Calculated properties

At the Stillinger-Weber (force field) level, Hg2Zn2Se3Te in C2 shows a highest zone-center phonon frequency of the computed cell of 309.9 cm^-1.